tetragonal IrCoGe [P4/nmm] by WC => magnetic moment per atom 0.43 μB per atom
monoclinic CrTi2HfC2N2 [Cm], 2 + 2 superlattice by MS-B86bl => magnetic moment per atom 0.28 μB per atom
orthorhombic InCrFBrCl [Pmm2], 2 + 2 superlattice by r²SCAN => magnetic moment per atom 0.80 μB per atom
PbFCl-type NdSF by GGA-PBEsol => magnetic moment per atom 1.00 μB per atom
MnCo2 [Fmmm] by SCAN => magnetic moment per atom 2.20 μB per atom
orthorhombic Mn3Fe3Ge2 [Pmmm], 1 + 1 superlattice by r²SCAN => magnetic moment per atom 1.71 μB per atom
cubic triiron aluminide [Fm-3m] by GGA-PBEsol => magnetic moment per atom 1.44 μB per atom [measured: saturation moment per atom = 1.3 μB]
rhombohedral CoPdMnNi [R3m], 1 + 1 superlattice by HSE (remark: doubtful: it relaxed to a cell whose proportions differ from the given one's by over 8%) => magnetic moment per atom 1.88 μB per atom
tetragonal Cr2Ru2Fe2InGa [P-4m2], 1 + 1 superlattice by N12 => magnetic moment per atom 0.27 μB per atom
tetragonal Fe3Pd2Pt2Ni [P4/nmm], 2 + 2 superlattice by GGA-PBEsol => magnetic moment per atom 1.36 μB per atom
Fe3CoPdPt [P2/m], 1 + 1 superlattice by GGA-PBEsol => magnetic moment per atom 1.78 μB per atom
trigonal NbVTe4 [P-3m1], 1 + 1 superlattice by LDA => magnetic moment per atom 0.11 μB per atom